Within DFT-r2SCAN, Ba2Ag5Al5 (space group Pmmm) is found to have an ε′(633 nm) of -5.8 and a dielectric loss factor ε″ at 633 nm wavelength of 20.